formula & space group & case & theory & result \\
\hline
orthorhombic NiSSi & Pca2$_1$ & - & PBEsol, harmonic & lowest Γ-point optical phonon frequency (PBEsol, negative if imaginary) 159 cm^-1; PBEsol maximum zone-center phonon frequency without the nonanalytic term 443 cm^-1; lowest phonon frequency at cell-doubling q-points (PBEsol, negative if imaginary) 99 cm^-1; most negative imaginary-mode wavenumber calculated with the PBEsol functional (0 if none) 0 cm^-1; maximum phonon frequency (PBEsol) 459 cm^-1; average phonon wavenumber in GGA-PBEsol 290 cm^-1 \\
Li8SrSn & R3m & element: Sr & PBEsol, harmonic & lowest Γ-point optical phonon frequency (PBEsol, negative if imaginary) 45 cm^-1; PBEsol maximum zone-center phonon frequency without the nonanalytic term 358 cm^-1; lowest phonon frequency at cell-doubling q-points (PBEsol, negative if imaginary) 26 cm^-1; most negative imaginary-mode wavenumber calculated with the PBEsol functional (0 if none) 0 cm^-1; maximum phonon frequency (PBEsol) 378 cm^-1; average phonon wavenumber in GGA-PBEsol 212 cm^-1 \\
cubic yttrium tin arsenide (YSn$_3$As$_4$) & Pm$\bar{3}$m & - & PBEsol, harmonic & lowest Γ-point optical phonon frequency (PBEsol, negative if imaginary) -20 cm^-1; PBEsol maximum zone-center phonon frequency without the nonanalytic term 203 cm^-1; lowest phonon frequency at cell-doubling q-points (PBEsol, negative if imaginary) 18 cm^-1; most negative imaginary-mode wavenumber calculated with the PBEsol functional (0 if none) -20 cm^-1; maximum phonon frequency (PBEsol) 204 cm^-1 \\
BiTh2N2 & I4/mmm & element: Bi & PBEsol, harmonic & lowest Γ-point optical phonon frequency (PBEsol, negative if imaginary) 56 cm^-1; PBEsol maximum zone-center phonon frequency without the nonanalytic term 547 cm^-1; lowest phonon frequency at cell-doubling q-points (PBEsol, negative if imaginary) 28 cm^-1; most negative imaginary-mode wavenumber calculated with the PBEsol functional (0 if none) 0 cm^-1; maximum phonon frequency (PBEsol) 653 cm^-1; average phonon wavenumber in GGA-PBEsol 246 cm^-1 \\
rhombohedral CaFNZn & R$\bar{3}$m & element: Zn & PBEsol, harmonic & lowest Γ-point optical phonon frequency (PBEsol, negative if imaginary) 121 cm^-1; PBEsol maximum zone-center phonon frequency without the nonanalytic term 479 cm^-1; lowest phonon frequency at cell-doubling q-points (PBEsol, negative if imaginary) 56 cm^-1; most negative imaginary-mode wavenumber calculated with the PBEsol functional (0 if none) 0 cm^-1; maximum phonon frequency (PBEsol) 530 cm^-1; average phonon wavenumber in GGA-PBEsol 271 cm^-1 \\
orthorhombic titanium nickel boride (TiNiB) & Cmcm & - & PBEsol, harmonic & lowest Γ-point optical phonon frequency (PBEsol, negative if imaginary) 193 cm^-1; PBEsol maximum zone-center phonon frequency without the nonanalytic term 851 cm^-1; lowest phonon frequency at cell-doubling q-points (PBEsol, negative if imaginary) 78 cm^-1; most negative imaginary-mode wavenumber calculated with the PBEsol functional (0 if none) 0 cm^-1; maximum phonon frequency (PBEsol) 863 cm^-1; average phonon wavenumber in GGA-PBEsol 356 cm^-1 \\
RbBO2 & Fd-3m & - & PBEsol, harmonic & lowest Γ-point optical phonon frequency (PBEsol, negative if imaginary) 146 cm^-1; PBEsol maximum zone-center phonon frequency without the nonanalytic term 991 cm^-1; lowest phonon frequency at cell-doubling q-points (PBEsol, negative if imaginary) 83 cm^-1; most negative imaginary-mode wavenumber calculated with the PBEsol functional (0 if none) 0 cm^-1; maximum phonon frequency (PBEsol) 1018 cm^-1; average phonon wavenumber in GGA-PBEsol 426 cm^-1 \\
tetragonal intermetallic Pt$_4$Be$_3$ & P4/mmm & - & PBEsol, harmonic & lowest Γ-point optical phonon frequency (PBEsol, negative if imaginary) 83 cm^-1; PBEsol maximum zone-center phonon frequency without the nonanalytic term 520 cm^-1; lowest phonon frequency at cell-doubling q-points (PBEsol, negative if imaginary) 46 cm^-1; most negative imaginary-mode wavenumber calculated with the PBEsol functional (0 if none) 0 cm^-1; maximum phonon frequency (PBEsol) 530 cm^-1; average phonon wavenumber in GGA-PBEsol 261 cm^-1 \\